{"formula": "Ru₂ZnP", "sg": "Cmcm", "xc": "r2SCAN", "formation energy [eV/atom]": -0.44}